Calculated properties

compound, symmetry, theory, result
Ba2I6Mn, No. 14, r2SCAN+U+rVV10, "sizes of spin moments (with spin-orbit coupling, Mn) 4.61 μB"
FrRu(SO4)2, C2/m, r2SCAN, "sizes of spin moments (with spin-orbit coupling, Ru) 0.61 μB"
Cl5PaRb, No. 15, r2SCAN+rVV10, "sizes of spin moments (with spin-orbit coupling, Pa) 0.84 μB"
BiCsCuF6, No. 1, r2SCAN, "sizes of spin moments (with spin-orbit coupling, Cu) 0.76 μB; net spin moment (with spin-orbit coupling) 1.00 μB per formula unit"